Simulation summary

crystal & symmetry & case & method & remark & result \\
\hline
Re1 S3 Se1 Sn1 & P3m1 & tin-site tungsten, 1/4 substitution & MACE-MPA-0 (machine-learned potential) & doubtful: it includes the strain energy of another functional's geometry & ΔE_sub -1.2 eV \\
Bi1 S2 Sc3 Se2 Te2 & - & two-dimensional crystal & PBE & doubtful & valence band maximum below the vacuum level 5.8 eV \\
Pb4SSe2Te & Cm & - & rev-vdW-DF2 & - & electron effective mass 0.15 m_0 \\
gallium telluride & - & neutral gallium vacancy in a sheet, in the tellurium-rich limit, using a cell of 36 atoms & PBEsol & - & energy of formation 1.5 eV \\